Crystal, Space group, Method, Result, experiment
ZnBN, R-3m, r²SCAN+rVV10, density 4.22 g/cm³; energy above competing phases 55 meV/atom; cohesive energy 5.14 eV/atom; states at Fermi level 0.08 per eV per atom, -
trigonal BiLaO2S, P3m1, r2SCAN meta-GGA, density 7.12 g/cm³; energy above competing phases 55 meV/atom; cohesive energy 5.18 eV/atom, -
Bi2HgS4, Fd-3m, r2SCAN meta-GGA, density 6.52 g/cm³; energy above competing phases 58 meV/atom; cohesive energy 2.74 eV/atom, "Bi2HgS4 (grumiplucite, C2/m): density = 7 g/cm³ (calculated from X-ray cell)"
tetragonal SiTe2, I-42d, r²SCAN+rVV10, density 4.73 g/cm³; cohesive energy 3.35 eV/atom, SiTe2 (phase not stated): density = 4.39 g/cm³
α-GeTe, R3m, r²SCAN+rVV10, density 6.12 g/cm³; cohesive energy 3.33 eV/atom, "density = 6.2 g/cm³ (approximate), cohesive energy = 589 kJ/mol, or 3.05 eV per atom (heats of formation)"
orthorhombic BiBaO2I, Cmcm, r²SCAN+rVV10, density 6.76 g/cm³; energy above competing phases -82 meV/atom; cohesive energy 4.45 eV/atom, -
hexagonal Sn3AgZr5, P63/mcm, r2SCAN meta-GGA, density 7.81 g/cm³; energy above competing phases 13 meV/atom; cohesive energy 5.12 eV/atom; states at Fermi level 0.69 per eV per atom, -
trigonal TcBa2NaH6, P-3m1, DFT (PBEsol), density 4.35 g/cm³, -